cubic NbC (niobium carbide) (F-43m, #216), substitutional antimony on the niobium site (SbNb), 1 in every 16 substituted by DFT-PBE → mean density of states in a window of roughly ±0.4 eV centred on EF 0.479 states/eV per atom
Mg2Cu3Zn (R-3m), Li substituting for Zn, 1 in 4 by DFT-PBE → mean density of states in a window of roughly ±0.4 eV centred on EF 0.397 states/eV per atom
rhombohedral AlTaCSi (R3m, #160), neutral missing silicon atom (VSi), calculated in a cell of 28 atoms by DFT (r2SCAN) → mean density of states in a window of roughly ±0.4 eV centred on EF 0.282 states/eV per atom
CuTe (copper telluride), freestanding sheet by rSCAN → mean density of states in a window of roughly ±0.4 eV centred on EF 0.344 states/eV per atom
cubic In3GaBr3 (indium gallium bromide) (Pm-3m, #221) by AM05 (remark: doubtful) → mean density of states in a window of roughly ±0.4 eV centred on EF 0.293 states/eV per atom
orthorhombic TaMo2ReS8 (tantalum molybdenum rhenium sulfide) (Pmm2, #25), substitutional nitrogen on the sulfur site (NS) (next to 1 Mo and 2 Ta), 1 in every 16 substituted by r2SCAN+D3(BJ) → mean density of states in a window of roughly ±0.4 eV centred on EF 0.356 states/eV per atom
tetragonal WGeSi (I4mm, #107), neutral missing germanium atom (VGe), calculated in a cell of 27 atoms by DFT-PBEsol → mean density of states in a window of roughly ±0.4 eV centred on EF 0.339 states/eV per atom
tetragonal Al3In intermetallic (I4/mmm, #139), neutral interstitial carbon atom (C_i), calculated in a cell of 36 atoms by DFT (r2SCAN) → mean density of states in a window of roughly ±0.4 eV centred on EF 0.391 states/eV per atom